| Crystal | Space group | Theory | Remark | Alloy formation enthalpy from the Fm-3m parent compounds Ni2CuSn and Pd2CuSn [meV atom⁻¹] |
|---|---|---|---|---|
| Ni3PdCu2Sn2 | Pn-3m, No. 224 | SCAN+rVV10 | doubtful: it includes the strain energy of another functional's geometry | 38.26 |
| NiPdCuSn | F-43m, No. 216 | SCAN+rVV10 | doubtful: it includes the strain energy of another functional's geometry | 45.08 |